- Σ = 3 [1-10] (11-1)//(-1-15) asymmetrical tilt boundary in NaCl-type ZrN: r2SCAN (remark: not checked against measurements; a lower structure may exist) ideal work of separation referenced to relaxed pristine surfaces 2.78 J/m²
- [1-100]-tilt (11-24) symmetric grain boundary in hexagonal close-packed osmium: r2SCAN (remark: not checked against measurements) ideal work of separation referenced to relaxed pristine surfaces 6.13 J/m², W<sub>sep</sub> (perfect crystal, cleaved on the boundary planes) 8.54 J/m²
- the (32-52) twin boundary in WC-type WC: r2SCAN (remark: not checked against measurements) ideal work of separation referenced to relaxed pristine surfaces 5.17 J/m², W<sub>sep</sub> (perfect crystal, cleaved on the boundary planes) 8.83 J/m²
- the (31-44) twin boundary in WC-type TaN: r2SCAN (remark: not checked against measurements; a lower structure may exist) ideal work of separation referenced to relaxed pristine surfaces 3.32 J/m²
- Σ13 (001) twist grain boundary in fcc Ir: r2SCAN (remark: not checked against measurements) ideal work of separation referenced to relaxed pristine surfaces 4.96 J/m², W<sub>sep</sub> (perfect crystal, cleaved on the boundary planes) 6.34 J/m²
- Σ11 (554)/(-1-18)[1-10] asymmetric tilt grain boundary in bcc Ta: r2SCAN (remark: not checked against measurements; may depend on the cell's size) ideal work of separation referenced to relaxed pristine surfaces 4.31 J/m²
- (012) twin boundary of monoclinic HfO<sub>2</sub>: r2SCAN (remark: not checked against measurements; a lower structure may exist; may depend on the cell's size; the boundary is a wide layer) ideal work of separation referenced to relaxed pristine surfaces 2.16 J/m²
- Σ57 [1-10](445) symmetric tilt GB in body-centered cubic tungsten: r2SCAN (remark: not checked against measurements) ideal work of separation referenced to relaxed pristine surfaces 5.10 J/m², W<sub>sep</sub> (perfect crystal, cleaved on the boundary planes) 7.80 J/m²